HSEsol predicts that CdSbO3 in R3 has a calculated widest DOS gap near the Fermi level EF of 2.147 eV and a calculated energy gap between occupied and unoccupied states of 2.147 eV. rVV10 gives YInSe3 in #160 a calculated widest DOS gap near the Fermi level EF of 0.614 eV and a calculated energy gap between occupied and unoccupied states of 0.614 eV.